First-principles data

1. tetragonal SrTe3 (No. 127): PET-OMat-S (machine-learned potential) bulk modulus B 35 GPa
2. trigonal Ca2ScS3 (No. 164): PET-OMat-S (machine-learned potential) bulk modulus B 69 GPa
3. Mg3Te2S (Cm): PET-OMAD-S+D3(BJ) (machine-learned potential) bulk modulus B 28 GPa
4. tetragonal MgZn2SSe2 (No. 119): BEEF-vdW bulk modulus B 54 GPa
5. ZrSi (Fm-3m): r²SCAN bulk modulus B 116 GPa
6. orthorhombic InGaNAs (No. 31): PET-OMat-S (machine-learned potential) bulk modulus B 83 GPa
7. Na2SnZrS4 (P2/m): PET-OMAD-S (machine-learned potential) bulk modulus B 42 GPa
8. tetragonal TiMo2Al2 (No. 127): GGA-PBEsol bulk modulus B 177 GPa
9. monoclinic Ta6C5 (No. 12): PET-OMAD-S (machine-learned potential) bulk modulus B 257 GPa
10. KRuO3 (P21/m): GGA-PBEsol (remark: doubtful) bulk modulus B 65 GPa
11. ZrSn2S4Se2 (Cm): PET-OMat-S+D3(BJ) (machine-learned potential) bulk modulus B 31 GPa
12. rhombohedral CdMn2TiO6 (No. 146): MACE-MPA-0 (machine-learned potential) bulk modulus B 154 GPa
13. triclinic Cd3Hg3S2Se4 (No. 1): MACE-MPA-0 (machine-learned potential) bulk modulus B 42 GPa
14. Li2MgCl2Br2 (Cmmm): HSE bulk modulus B 24 GPa
15. rhombohedral CaIn2SnO6 (No. 146): MACE-MPA-0 (machine-learned potential) bulk modulus B 135 GPa
16. monoclinic ordered Cs0.5Rb2.5AuBr2 (No. 12): MACE-MPA-0 (machine-learned potential) bulk modulus B 12 GPa